- hexagonal Al₃Pt [#194]: DFT (LDA) volume per atom 15.5 Å³ per atom
- Yb6O6SeS2 [P-31m]: r2SCAN-L volume per atom 15.6 Å³ per atom
- orthorhombic IrNb₂O₈Ta [#44]: DFT (PBEsol) volume per atom 11.5 Å³ per atom
- monoclinic As₄Ni₃PdZr₃ [#6]: SOGGA density of states within about 0.4 eV of the Fermi energy 0.389 states/eV per atom
- weberite-type La₃NbO₇ [#62], +1.2% (100) biaxial strain: DFT (r2SCAN) (remark: doubtful) directional harmonic mean hole mass ⟨1/mh*⟩⁻¹ 3.139 m_0
- tetragonal Pt₅SbSc [#123], at 4.5 GPa: hybrid DFT (HSE06) volume per atom 16.8 Å³ per atom
- tetragonal Co₄Cr₃Si [#139]: PET-OMat-S (machine-learned potential) formation energy per atom -0.08 eV atom⁻¹
- rhombohedral HfSe₆Sn₂ [#148], +1% (0001) biaxial strain: mBEEF calculated lowest direct band-gap energy E_dir 0.852 eV
- tetragonal HgN₂Sn [#122]: MACE-MPA-0 (machine-learned potential) Hill shear modulus 33.99 GPa, VRH-averaged elastic modulus E 92.51 GPa, single-crystal elastic constant C11 137.1 GPa, single-crystal elastic constant C12 97.35 GPa, single-crystal elastic constant C13 97.36 GPa, single-crystal elastic constant C33 139.6 GPa
- Ga2SnTe [I-42d], -1.5% uniaxial strain along [100]: vdW-DF2 E_strained − E_unstrained 0.734 meV atom⁻¹, uniaxial stress σ (positive in tension) -0.412 GPa
- cubic CoMgRuZr [#216], cell parameters taken from ZrRuCoAl: vdW-DF2 density of states within about 0.2 eV of the Fermi energy 0.697 states/eV per atom, Fermi-surface average of vF 4.050 10⁵ m/s, largest atomic spin magnetic moment 0.000 μB
- monoclinic Cd₃MgSe₆Zn₂ [#8], -0.5% (001) biaxial strain: PET-OMat-S (machine-learned potential) E_strained − E_unstrained 0.307 meV atom⁻¹, mean in-plane stress (negative in compression) -0.355 GPa
- La2BiAs [P4/mmm]: DFT (r2SCAN) bulk modulus 59 GPa
- Mg2Sc6O [Fm-3m]: DFT (PBEsol) volume per atom 20.3 Å³ per atom
- Nb3Fe [P4/mmm]: DFT (PBEsol) net magnetization 0.09 μB per atom
- Zr2Pt2Se5Te3 [Pm], +0.8% uniaxial strain along [100]: rev-vdW-DF2 volume per atom 24.7 Å³ per atom
- tetragonal CoCu₂In₂PtZr₂ [#115]: MACE-MPA-0 (machine-learned potential) (remark: without LO-TO splitting) maximum zone-center phonon frequency (no LO-TO splitting) 191 cm^-1
- cubic CdS₄Y₂ [#227], cell parameters taken from Sc₂CdS₄: DFT (r2SCAN) calculated VBM–CBM gap 1.40 eV
- oxammite (C₂H₁₀N₂O₅): r2SCAN+D3(BJ) formation energy per atom -0.87 eV atom⁻¹
- trigonal Al₂GaP₃ [#156], uniaxial strain ε = -1.6% along [0001]: DFT (PBEsol) volume per atom 20.2 Å³ per atom
- Ti2S3 [R-3], +1.5% uniaxial strain along [11-20]: GFN1-xTB (tight binding) (remark: doubtful: it relaxed to a cell whose proportions differ from the given one's by over 8%) density of states within about 0.2 eV of the Fermi energy 3.940 states/eV per atom, E_strained − E_unstrained 1.066 meV atom⁻¹, uniaxial stress σ (positive in tension) 1.334 GPa
- Sc3RuRh2Ga3 [P-62m]: DFT (LDA) (remark: doubtful) density of states within about 0.2 eV of the Fermi energy 0.753 states/eV per atom
- cubic ClFH₈N₂ [#216]: MS2 volume per atom 7.9 Å³ per atom
- VPd3 [Pm-3m], +3% uniaxial strain along [001]: BEEF-vdW density of states within about 0.2 eV of the Fermi energy 1.285 states/eV per atom, spin polarization around the Fermi energy 82.30 %, largest atomic spin magnetic moment 1.544 μB, E_strained − E_unstrained 5.663 meV atom⁻¹, uniaxial stress σ (positive in tension) 3.995 GPa